rhombohedral Cd2PbSe4Sn [R3m, rhombohedral] by GGA-PBEsol → average volume per atom 24.8 Å³ per atom